First-principles data

Formula  Case  Theory  Remark  Result
the reaction Ru(Me-amd)2(CO)2* → Ru(Me-amd)2(CO)* + CO* on Ru(0001) precovered with 1.3 Me-amd per nm²  1.59 nm² cell, Me-amd: N,N'-dimethylacetamidinate  harmonic transition-state theory on RPBE//rev-vdW-DF2  the search may have missed a lower arrangement of the layer; may be too fast, as any rise to the separated fragments isn't counted  log10 of the forward rate coefficient in s⁻¹ at 200 °C 11.3; log10 of the forward rate coefficient in s⁻¹ at 300 °C 11.7; log10 of the forward rate coefficient in s⁻¹ at 400 °C 12.0; log10 of the reactive uptake coefficient at 300 °C, excluding site blocking by the layer -13.1
amorphous HfO2 on single-layer WSe2  Se atom (bonded to 3 W at 2.50 Å; 3.5 Å from the defect's centre; 1.4 Å into the monolayer WSe2 from the other interface) at a Se vacancy (charge -1; spin moment 1 μB; 1.6 Å into the monolayer WSe2 from the interface) in a stack  PBEsol ΔSCF on HSE06+D3(BJ) geometries  atoms' shifts narrowly missed their lab check; one small model of the interface  initial-state component of the Se 3d CLS vs. the same atom in the defect-free cell -0.52 eV; final-state contribution to the Se 3d core-level shift relative to the same atom without the defect 0.06 eV
Ga1 N1  complex of a Fe substitutional on Ga and a Ga monovacancy (FeGa–VGa), spin state with total moment 5 μB for defect charge -1 and 6 μB for defect charge -2  HISS  may be a broken-symmetry spin state; the spin is unsure; such values missed their lab check  0 K emission peak width (FWHM) for capture of a CBM electron by the -1 charge state 0.42 eV; spectral width of the emission at T = 0 K (h⁺ capture, initial q = -2) 0.41 eV
interstitially incorporated W in amorphous GeS2  net charge +2, Fermi energy at midgap, cell average over ground-state sites  r²SCAN+rVV10 on r²SCAN geometries  not checked against measurements; a learned potential made the glass; the guest binds to a flaw of the glass in some cells  E_sol vs. bulk W 0.45 eV; solution energy (atomic W reference) -7.90 eV
Si(100)-2×1 saturated with coadsorbed NH2 and H (one pair per dimer, all NH2 on one side of the row)  reaction N-H* + Ti(NMe2)4 → N-Ti(NMe2)3* + HNMe2 (first ligand exchange), simulation box cross-sectional area: 1.18 nm2  transition-state theory on HSE06-D3(BJ)//r²SCAN+rVV10  r2SCAN+rVV10 missed its lab check on barriers  base-10 logarithm of the forward reaction rate constant (s⁻¹) from the adsorbed complex at 100 °C 6.3; base-10 logarithm of the forward reaction rate constant (s⁻¹) from the adsorbed complex at 200 °C 7.7; base-10 logarithm of the forward reaction rate constant (s⁻¹) from the adsorbed complex at 300 °C 8.6; base-10 logarithm of the forward reaction rate constant (s⁻¹) from the adsorbed complex at 400 °C 9.3
amorphous Ga-Zn-O with Ga:Zn = 1:5  Ga atom (bonded to 4 O; 2.37 Å from the defect) at interstitial H (charge -1; as a hydroxyl; nearest metals Ga at 2.4 Å, Zn at 2.4 Å, Zn at 2.8 Å, Zn at 3.0 Å and Zn at 3.1 Å)  HSE06 on r²SCAN geometries  such values missed their lab check; a learned potential made the glass; metals trap two of the electrons, and in HSE06 such forms are almost never as stable as charge +1; includes a lasting rearrangement of the glass  C_Q (e²qQ/h) of ⁷¹Ga -6.1 MHz
interstitial H near the GeO2/Ge(111) interface  1.2 Å into the amorphous GeO2 from interface 1, bonded to 1 O at charge +1, bonded to 1 O at charge -1, Fermi level at the VBM of Ge, against H2 molecules  r2SCAN meta-GGA  one site in one model; the H stays a proton, with its electrons on the stack's own atoms; not checked against measurements  defect formation energy in charge state 0 0.52 eV; defect formation energy in charge state -1 0.73 eV
a free-standing (101) film of 8 cation layers cut from polar orthorhombic (Pca21) HfO2  polar axis c, with 1 × (OH⁻ added on the positive face and H⁺ added on the negative face) per 36 Å² cell  HSE06 on r²SCAN+rVV10 geometries  not checked against measurements; the bare film is only metastable; sensitive to the arrangement of H  ionization energy shift with respect to the bare film (referenced to the bulk band edge, average of both faces) -0.55 eV
(101)-oriented alpha-cristobalite SiO2 with a silanol number of 4.9 OH/nm2 (all single silanols)  reaction Si-O-H* + SiCl4 → Si-O-SiCl3* + HCl (next cycle's ligand exchange; following O-H* + SiCl4 → O-SiCl3* + HCl and then O-SiCl3* + H2O → O-SiCl2(OH)* + HCl and then O-SiCl2(OH)* + H2O → O-SiCl(OH)2* + HCl and then O-SiCl(OH)2* + H2O → O-Si(OH)3* + HCl; the grafted Si is bonded to one O of the surface), simulation box cross-sectional area: 1.63 nm2  r²SCAN+rVV10  charges from the smooth valence density  Bader charge on the reacting Si atom in the transition state 2.93 e; Bader charge on the reacting Cl atom in the transition state -0.70 e
GaAlAs2 in the P-4m2 structure with 6.25% Si occupancy of the As sublattice (1.4×10²¹ cm⁻³)  ordered alloy, periodic dopants in charge state q = 0, undoped lattice parameters from r2SCAN, w/o SOC  r2SCAN meta-GGA  not checked against measurements  band velocity renormalization v/v_undoped at the Fermi surface (corrected for Brillouin-zone folding) 1.02; Bloch spectral weight of the unfolded band at the Fermi level EF 72 %; fraction of the band's weight on silicon at the Fermi surface 12 %; projected weight of the undoped band on the atom to be replaced, at the Fermi surface 4.8 %
the aqueous cleavage of the Al-N bond of Al(OH)F(H2O)-NHAl(OH)2(H2O) (a cluster model of AlN) by water  3 further explicit waters, in pure water, hydrolysis  LC-ωPBE-D3(BJ)/SMD//B3LYP-D4  this method missed its lab check; the metal has fewer neighbors than in many solids, so may react far more easily than its film; the metal may hold too few waters; ωB97M-V's barriers on metals are below measured ones; forms with a further bridge, which can be much lower, were left out  Gibbs free energy barrier at 25 °C (largest rise from the reactants or any preceding minimum) 55.7 kJ/mol; log10 of the reaction rate per bond in 1/s from the Eyring equation for pure water at 25 °C 3.0
hydroxylated wurtzite ZnO(0001), with 5.6 bridging OH per nm²  Zn atom (bonded to 2 C, and to O and 2 Zn of the surface) of intact adsorbed ZnEt2, coverage 0.92 per nm²  HSE06 ΔSCF on r²SCAN+rVV10 geometries  its lab check passed, but had no case like this; the slab has an unscreened polarization field; the slab's own field lowers the top's lines by roughly 0.2 eV against the substrate's; its calibration, in a metal, may not carry over; at best metastable, as a reacted form is lower; a bond of the surface opens  binding energy Eb of the zinc 2p3/2 level with respect to the vacuum level of the surface without adsorbates (calibrated to one measured line) 1025.23 eV